DFT results

PET-OMAD-S (machine-learned potential) predicts that AlBN2 (R3m) has a volume of 8.2 Å³/atom. r2SCAN+D3(BJ)+SOC gives BiSbN2F2 (C2/c) (remark: doubtful: it includes the strain energy of another functional's geometry) a formation energy of -0.75 eV/atom. DFT (PBEsol) gives an Ag3O4(010) slab (P2_1/c) (9.2 Å film) a mean distance to the nearest neighbour of 2.000 Å, a distance between the film's outermost nuclei of 7.829 Å and a shortest distance between two atoms of 1.974 Å. LAK predicts that WTa3Ge4Si4 (Cm) (remark: doubtful: it includes the strain energy of another functional's geometry) has a formation energy of -0.11 eV/atom. HSE06@PBE predicts that a sheet of In2GaAlSe6 (Cm) (1 layer) has a calculated band gap of 1.92 eV. DFT (r2SCAN) gives a (110) thin film of CdGeAs2 (about 8 Å thick (on the ordered crystal's own axes), with N for the outermost As) an ionization energy of 5.10 eV. SevenNet-0 (machine-learned potential) predicts that GaB2Al3As6 (P31m) has a volume of 20.0 Å³/atom. r2SCAN+D3(BJ) predicts that In at the Si position (next to 1 Mo, 3 Nb, 9 Si and 1 Ti) in MoNb2TiSi8 (C222) (1 in 16) (remark: doubtful: it includes the strain energy of another functional's geometry) has a substitution energy of 1.62 eV.